Compound	System	Theory	Remark	net GPC (Mo, 100 °C) [atoms/nm²]	net GPC (Mo, 200 °C) [atoms/nm²]	net GPC (Mo, 300 °C) [atoms/nm²]	net GPC (Mo, 400 °C) [atoms/nm²]
MoBr₄/O₂ thermal ALD process for Mo on Mo(110)	doses: 10 Pa for 2 s then 100 Pa for 10 s, with 5 s purges	a mean-field microkinetic model on rev-vdW-DF2 (worse than guessing on published processes)	this model missed its lab check; saturation is unsure, as dense layers rebuild the surface; no growth of Mo, with solid MoO2 favoured; that may be false, as this functional puts deposition too far uphill	0.00	0.00	0.00	0.00